DFT results

Q: What does scalar-relativistic ωB97M-V give for the O–Cd pair (neutral atoms, isolated) (pair energy minus the sum of the isolated-atom energies, lowest state found) (remark: not checked against measurements)?
A: The interaction energy at a separation of 0.5 Å is 779.7 eV, the interaction energy at a separation of 0.6 Å is 427.9 eV, the interaction energy at a separation of 0.7 Å is 245.1 eV, the interaction energy at a separation of 0.8 Å is 146.2 eV, the interaction energy at a separation of 0.9 Å is 89.38 eV and the interaction energy at a separation of 1 Å is 55.00 eV.

Q: What does LAK on r2SCAN geometries give for an O atom (bonded to 3 In and 1 Zn; 2.43 Å from the defect) at interstitial H (charge -1; as H on metal; nearest metals In at 1.8 Å, In at 2.0 Å, In at 2.8 Å, In at 3.0 Å and In at 3.4 Å) in a-In–Ga–Zn–O with cation ratio In:Ga:Zn = 3:1:2 (remark: such values missed their lab check; a learned potential made the glass; usually not the lowest form at this charge; includes a lasting rearrangement of the glass)?
A: The ¹⁷O quadrupolar coupling constant C_Q is -1.37 MHz.

Q: What does LAK on r2SCAN geometries give for an O atom (neighbours Ga at 1.87 Å (which has 5 O), In at 2.06 Å (5 O), In at 2.22 Å (5 O); 2.8 Å from the defect) at an O vacancy holding two H (charge 0; as two H on metals; the missing O was bonded to 1 In and 2 Ga; nearest metals Ga at 1.6 Å, In at 2.2 Å, Ga at 2.5 Å, Zn at 2.9 Å and Ga at 3.6 Å) in a-InGaZnO4 at a low density of 5.53 g/cm³ (remark: such values missed their lab check; a learned potential made the glass)?
A: The ¹⁷O quadrupolar coupling constant C_Q is 3.82 MHz and the η (EFG) is 0.57.

Task: estimate the r2SCAN result for the V_Ti–H complex in TiN (Fm-3m) (nearest neighbors of H: 1 N).
Answer: nearest H–N separation 1.03 angstrom and H offset from the closest perfect-lattice Ti position (a vacancy) 1.05 angstrom

Q: What does r2SCAN give for an O atom (bonded to 3 Ga; 3.86 Å from the defect) at interstitial H (charge +1; as a hydroxyl; nearest metals Ga at 2.4 Å, Zn at 2.5 Å, Zn at 2.5 Å, Ga at 2.7 Å and Ga at 2.8 Å) in amorphous Ga-Zn oxide (Ga:Zn = 2:1) (remark: such values missed their lab check; a learned potential made the glass)?
A: The ¹⁷O quadrupolar coupling constant C_Q is 5.38 MHz and the η (EFG) is 0.49.

Q: What does r2SCAN give for an O vacancy (charge +1; the missing O was bonded to 3 Ga; nearest metals Ga at 1.9 Å, Ga at 2.4 Å, Ga at 3.0 Å, Ga at 3.2 Å and Ga at 3.7 Å) in amorphous-phase Ga2O3 (remark: not checked against measurements; a learned potential made the glass; this form is never the stable one in HSE06)?
A: The standard deviation of the full EPR spectrum due to In, Ga and H hyperfine splittings is 156.3 mT, the second-moment width √M_2 of the full In, Ga and H ESR hyperfine envelope omitting the nucleus with the largest share of M_2 is 4.4 mT and the normalized participation ratio of the spin density (~180-atom cell) is 0.019.

Q: What does r2SCAN-D4//ωB97X-D3(BJ) give for the gas-phase dissociative ionization e⁻ + SiCl2(OMe) → SiCl2 + OCH3⁺ (rearranged) + 2 e⁻ (remark: not checked against measurements)?
A: The thermochemical threshold E_th(0 K) is 10.55 eV.

Q: What does r2SCAN give for Nb at the Σ5 (310)[001] symmetric tilt grain boundary in bcc Mo (substituting on the most open Mo site, one solute atom per 0.78 nm²) (remark: this method missed its lab check)?
A: The energy of the segregated solute minus that of the solute on a substitutional site in bulk Mo is -0.09 eV.

Task: estimate the r2SCAN result for B on Ga's site next to interstitial H in zinc-blende GaAs (F-43m) (charge -1, atom: B with 1 H at 1.20 Å and 3 As at 2.13 Å, part of the defect).
Answer: ground-state Bader charge of B 0.78 e

Q: What does ωB97X-D3(BJ) give for the product complex of the gas-phase reaction Hf(CH3)2Cp2 + Si(NH2)4 → Hf(NHSi(NH2)3)(CH3)2Cp + CpH (singlet; second reactant: a molecular model of an amino group; surface modeled: silicon nitride)?
A: The r(Hf–C) of the scissile bond is 4.26 angstrom, the Mayer bond order for the hafnium–carbon bond that undergoes cleavage in the reaction is 0.00, the r(H–N) of the scissile bond is 2.95 angstrom, the Mayer bond order for the hydrogen–nitrogen bond that undergoes cleavage in the reaction is 0.00, the r(Hf–N) for the bond made in the reaction is 2.09 angstrom and the bond order (Mayer) of the Hf–N bond formed on going from reactants to products is 0.94.

Q: What does r2SCAN+rVV10 give for Ta(NMe2)5 adsorbed on amorphous Si3N4 with 4.3 NH2 and 4.3 NH per nm² (non-dissociative adsorption, θ = 0.86 nm⁻²) (remark: one small patch, and a learned potential made the glass; the surface is metastable, as it has a lower form)?
A: The Q_Bader(adsorbate), net is -0.01 e and the E_vac(after adsorption) − E_vac(before adsorption) is -0.04 eV.

Task: estimate the TASK on r2SCAN geometries result for crystalline Si3Ge (P-4m2) with 1.9×10²⁰ cm⁻³ of As impurities at 1.56% Ge-site occupancy (periodically doped ordered alloy, neutral impurities, r2SCAN cell parameters from before doping, excluding SOC) (remark: not checked against measurements).
Answer: free-electron count per dopant 1

Q: What does r2SCAN-D4/SMD//B3LYP-D4 give for the aqueous cleavage of the In-O bond of In(OH)2(H2O)-OZn(OH)(H2O)2 (a cluster model of an oxide of In, Ga, Zn or Sn, such as IGZO or ITO) by water (3 further explicit waters, in pure water, hydrolysis) (remark: this method missed its lab check; includes the metal's uptake of water; the metal may hold too few waters; forms with a further bridge, which can be much lower, were left out)?
A: The ΔG_RC relative to isolated reactants (T = 25 °C) is -24.4 kJ/mol, the ΔG_TS relative to the free reactants for In–O bond scission at 25 °C is 18.0 kJ/mol and the ΔG of the product complex vs. separated reactants (25 °C) is 1.3 kJ/mol.

Q: What does PBE0-D3(BJ) on r2SCAN+rVV10 geometries give for one Cl2 molecule in fluorinated silica glass (SiOF) at 7 at.% F (simulated as Si36F8O68) (lowest-energy site in one cell, centered 2.72 Å from the nearest atom of the pristine glass, shortest contact Cl–O 2.97 Å) (remark: not checked against measurements; the glass is a bond-switching model)?
A: The incorporation energy relative to the isolated gas species (negative if bound) is -0.43 eV.

Q: What does CCSD(T)//ωB97X-D3(BJ) give for the reaction SnCl3(g) → SnCl2(g) + Cl(g) (remark: not checked against measurements)?
A: The bond dissociation energy at 0 K is 1.77 eV.

Q: What does HSE06-D3//r2SCAN+rVV10 give for aniline adsorbed on α-quartz SiO2(0001) with 9.7 geminal silanols per nm² (coverage 0.70 per nm², intact) (remark: the same calculation in r2SCAN+rVV10 missed its lab check)?
A: The E_ad (negative values indicate attraction to the surface) is -0.72 eV.

Q: What does ωB97M-V//ωB97X-D3(BJ) give for the gas-phase dissociation SnMe2Br2 → SnMe2Br + Br (remark: not checked against measurements)?
A: The bond dissociation energy at 0 K is 3.41 eV.

Task: estimate the r2SCAN result for interstitial Pd in 3C-SiC (F-43m).
Answer: palladium Bader net charge at a total defect charge of +2 -0.53 e, palladium Bader net charge at a total defect charge of +1 -0.55 e and palladium Bader net charge at a total defect charge of 0 -0.59 e

Q: What does PBEsol give for Sb-doped W(110) with 0.25 ML Sb substituted in the surface layer (remark: the added element's arrangement is assumed)?
A: The work function φ is 4.39 eV.

Q: What does TASK on r2SCAN geometries give for ZnO (P63mc) with Mo on 6.25% of the Zn sites (2.6×10²¹ cm⁻³) (periodic array of neutral dopants, at the undoped r2SCAN lattice, no spin-orbit coupling) (remark: the same calculation in HSE06 missed its lab check; dopant states pin the Fermi level, so the carrier count is an estimate)?
A: The calculated Δ(E_C − E_V) on doping for the host-like band edges is -0.019 eV.

Task: estimate the ωB97M-V without VV10//ωB97X-D3(BJ) result for gaseous IrI(CO) (name: carbonyliodoiridium) (remark: not checked against measurements; a ground state's spin is unsure).
Answer: electronic contribution to the mean static polarizability 13.9 Å^3

Task: estimate the LC-ωPBE-D3(BJ)/SMD//B3LYP-D4 result for the aqueous reaction with reactants CH3C(O)OOH and SiH(SiH3)(OSiH3)2 and products CH3COOH and Si(OH)(SiH3)(OSiH3)2 (purely implicit solvation in pure water, undissociated molecules at 1 M) (remark: checked against only a few measurements).
Answer: free-energy change ΔG from reactants to products at 25 °C -453.3 kJ/mol

Task: estimate the rev-vdW-DF2 result for surface-bound CH3CH(CH3)CH3 on aluminum-terminated Al3Ti(110).
Answer: change in zero-point energy upon adsorption 0.01 eV, adsorbate net charge from Bader charge analysis -0.08 e, work-function difference between the surface with and without the adsorbate, one adsorbate per 1.4 nm² -0.05 eV and highest harmonic vibrational frequency of the adsorbate 2992 cm^-1

Task: estimate the a collision-limit estimate on CCSD(T)//PBE0-D3(BJ) result for the gas-phase reaction MgClI → MgCl + I (remark: not checked against measurements).
Answer: upper-bound log10 k(p→∞) at 200 °C, with k in s⁻¹ -19.8, upper-bound log10 k(p→∞) at 300 °C, with k in s⁻¹ -13.5 and upper-bound log10 k(p→∞) at 400 °C, with k in s⁻¹ -9.1